DFT results

The (001) surface plane of PdBiAs [No. 198] (t_film = 12.7 Å) was studied in r²SCAN+SOC, where its DOS near EF (about ±0.2 eV) equals 0.373 states/eV per atom. Within PBEsol, the (11-20) surface plane of Hf3VAl2C2 [No. 156] (t_film = 6.3 Å) is found to have a DOS near EF (about ±0.2 eV) of 0.656 states/eV per atom.